Simulation summary

Task: estimate the r²SCAN result for La2IrZnC [P4/mmm].
Answer: electronic density of states at the Fermi level N(EF) 0.59 per eV per atom

Task: estimate the r²SCAN+U+rVV10 result for orthorhombic W2NaO2Cl6 [Imm2].
Answer: heat of formation -1.51 eV per atom

Q: What does r²SCAN give for cubic TlNaCs2F6 [Fm-3m]?
A: The number of electrons in occupied 5p states per Cs atom is 5.9, the centroid of the occupied Cs 5p PDOS (E_VBM = 0) is -4.30 eV, the number of electrons in occupied 6s states per Tl atom is 0.6, the centroid of the occupied Tl 6s PDOS (E_VBM = 0) is -4.17 eV, the number of electrons in occupied 6p states per Tl atom is 0.6 and the centroid of the occupied Tl 6p PDOS (E_VBM = 0) is -2.40 eV.

Q: What does r²SCAN give for monoclinic Rh2CoY6 [P21/c]?
A: The electronic density of states at the Fermi level N(EF) is 0.78 per eV per atom.

Task: estimate the r²SCAN result for Zr6Ga2C [P21/c].
Answer: saturation magnetization 0.073 T and Fermi-level spin polarization -16 %

Q: What does r²SCAN+U give for Cu2NiTeO6 [I212121]?
A: The modulus of the Cu atomic spin moment with SO coupling is 0.67 μ_B, the modulus of the Ni atomic spin moment with SO coupling is 1.68 μ_B and the net spin moment with SOC is 1.00 μB per formula unit.

Task: estimate the r²SCAN result for Nd4Rh4Ge3 [C2/c].
Answer: elastic constant C11 163 GPa, elastic constant C12 81.0 GPa, elastic constant C13 85.5 GPa, elastic constant C22 148 GPa, elastic constant C23 85.3 GPa and elastic constant C33 148 GPa

Q: What does r²SCAN+rVV10 shifted to the HSE06 gap give for monoclinic GaRbAs [C2/m]?
A: The calculated onset–gap separation (E_onset − E_gap) is 0.39 eV, the direct absorption onset at α = 10 μm⁻¹ is 1.92 eV, the optical absorption coefficient for vertical transitions at a wavelength of 589 nm is 13 per μm and the ideal solar cell efficiency for a 0.5 μm thick absorber with direct absorption only is 18.9 %.

Q: What does r²SCAN give for V6W5Mo [Immm]?
A: The mean Bader basin volume V_Bader of V is 10.2 Å³, the mean Bader basin volume V_Bader of W is 18.8 Å³ and the mean Bader basin volume V_Bader of Mo is 17.1 Å³.

Q: What does r²SCAN shifted to the HSE06 gap give for triclinic PuTlGeO5 [P-1]?
A: The calculated onset–gap separation (E_onset − E_gap) is 0.25 eV, the direct absorption onset at α = 10 μm⁻¹ is 2.60 eV, the optical absorption coefficient for vertical transitions at a wavelength of 589 nm is 2.1 per μm and the ideal solar cell efficiency for a 0.5 μm thick absorber with direct absorption only is 18.8 %.

Q: What does r²SCAN+rVV10 give for monoclinic RhCoTe4 [P2/m]?
A: The number of electrons in occupied 3d states per Co atom is 8.0, the EF-referenced center of mass of the occupied Co 3d partial DOS is -1.61 eV, the number of electrons in occupied 4d states per Rh atom is 8.4, the EF-referenced center of mass of the occupied Rh 4d partial DOS is -2.69 eV, the number of electrons in occupied 5s states per Te atom is 1.9 and the EF-referenced center of mass of the occupied Te 5s partial DOS is -11.53 eV.

Q: What does r²SCAN give for C6H9BrN2O6P2 [P-1]?
A: The electronic band gap at the r2SCAN level without SOC is 2.89 eV.

Q: What does r²SCAN give for orthorhombic InZn2TiHf [Amm2]?
A: The mean ε2 over 800–2500 nm (interband only, no Drude term) is 31.

Task: estimate the r²SCAN result for orthorhombic Rh6Mg5Ca [Immm].
Answer: C_abs/V of a small sphere in water (400–700 nm) 27 μm²/μm³ and C_abs/V of a small sphere in water (700–1350 nm) 5.8 μm²/μm³

Task: estimate the r²SCAN result for Hf2PdN [Cmcm].
Answer: elastic constant C44 67.8 GPa, elastic constant C55 102 GPa and elastic constant C66 48.0 GPa

Q: What does r²SCAN+rVV10 give for monoclinic In2CaSr2As4 [C2/m]?
A: The B/G is 1.90, the speed of longitudinal sound waves is 3.92 km s⁻¹, the transverse sound velocity is 2.18 km s⁻¹, the average speed of sound is 2.43 km s⁻¹, the Debye temperature (ΘD) is 241 K and the κL,min is 0.51 W m-1 K-1.